compound	symmetry	system	method	local moment on the Bi atom (charge +2, in its PAW sphere) [μB]	local moment on the Bi atom (charge -2, in its PAW sphere) [μB]
CaF$_{2}$	Fm-3m, cubic	Bi$_\text{Ca}$	DFT-r2SCAN	0.22	0.55